Simulation summary

Task: estimate the DFT (r2SCAN) result for BaMg9Pt2 in I41/amd, #141.
Answer: reflectance (λ = 450 nm) 61 %, reflectance (λ = 550 nm) 68 %, reflectance (λ = 633 nm) 70 % and reflectance (λ = 650 nm) 71 %

Q: What does DFT (r2SCAN) give for In2Zr in I41/amd, #141?
A: The nearest-neighbour In–In distance is 2.99 Å and the dNN(Zr–In) is 3.04 Å.

Q: What does DFT (r2SCAN) give for SrCoGe3 in Cmmm?
A: The Vzz at the Sr nucleus is 1.88 ×10²¹ V/m², the Sr quadrupolar asymmetry parameter ηQ is 0.59, the absolute value of eQV_zz/h at the strontium nucleus is 13.9 MHz, the max. NQR freq. (Sr) is 2.24 MHz, the Vzz at the Co nucleus is 3.82 ×10²¹ V/m² and the Co quadrupolar asymmetry parameter ηQ is 0.85.

Q: What does r²SCAN+U give for BiCu3Ni4O12 in Im-3, #204?
A: The on-site magnetic moment m_Cu is 0.11 μ_B, the on-site magnetic moment m_Ni is 1.15 μ_B and the on-site magnetic moment m_O is -0.09 μ_B.

Task: estimate the r²SCAN+U shifted to the HSE06 gap result for CoO8Pu2Zn in Cmmm, #65.
Answer: refractive index na at 589 nm 2.77, real part of the refractive index for E ∥ b at 589 nm 2.44 and refractive index along the c axis at 589 nm 3.34

Q: What does DFT (r2SCAN) give for VZr in P4/nmm, #129?
A: The Zr 4d partial density of states at the Fermi level per eV per Zr atom is 0.94 and the V 3d partial density of states at the Fermi level per eV per V atom is 0.58.

Task: estimate the hybrid DFT (HSE06) result for Be2BiCl8Cs in R-3, #148.
Answer: calculated VBM–CBM gap 4.64 eV

Q: What does r²SCAN shifted to the HSE06 gap give for O10P2Sn2Zn in Fdd2, #43?
A: The RI (long-wavelength limit) is 1.72, the ε∞ is 2.96, the optical constant n at 589 nm is 1.74, the Δn(λ → ∞) is 0.034, the Δn(589 nm) is 0.035 and the νd is 52.